Simulation summary

According to HSE06, Li₂CdUS₄ (P2/m) has a theoretical VBM–CBM gap of 2.31 eV.
At the r²SCAN level, TiNbGe₂Sb₂ (P4mm) shows an atomic volume of 19.0 Å³/atom.